Simulation summary

Formula	Case	Theory	Magnetic moment within the C's atomic spheres (at 33.83 fs) [μB]	Magnetic moment within the C's atomic spheres (at 40.21 fs) [μB]	Magnetic moment within the C's atomic spheres (at 49.88 fs) [μB]	Magnetic moment within the C's atomic spheres (at 62.4 fs) [μB]	Magnetic moment within the C's atomic spheres (at 74.99 fs) [μB]
bare WC(0001), ending in W	recoil ejection of C from the surface, PKA: C with 6 C–W bonds to the surface, depth from topmost atom: 1.35 Å, E_PKA = 12.58 eV, direction: outward normal, cell: 0.88 nm², temperature: 0 K, one trajectory	r²SCAN molecular dynamics	0.67	0.86	0.97	1.00	1.01